Q: What does r²SCAN+rVV10 give for a shorted metal-ferroelectric-metal structure of Pca2_1 Hf<sub>0.5</sub>Zr<sub>0.5</sub>O<sub>2</sub>(001) with W(110) as top and bottom electrodes (8 cation planes thick, ordered alloy, bcc W strained to fit the film, abrupt single-domain model, polarization counted from cubic fluorite, with Ti in place of the metal of the electrode's first plane at its top interface, polarized toward the top interface) (remark: not checked against measurements)?
A: The out-of-plane strain in the film's middle (relative to the bulk at the same in-plane lattice) is 0.3 % and the mean out-of-plane polar cation-anion offset in the bulk is 0.29 Å.

Task: estimate the r²SCAN+rVV10 result for a short-circuited IrO<sub>2</sub>(101)/ZnO(0001)/IrO<sub>2</sub>(101) capacitor with a wurtzite film and O-terminated electrodes (8 cation planes thick, rutile IrO2 strained to fit the film, abrupt single-domain model) (remark: not checked against measurements).
Answer: out-of-plane strain in the film's middle (relative to the bulk at the same in-plane lattice) -0.4 % and mean out-of-plane polar cation-anion offset in the bulk 0.63 Å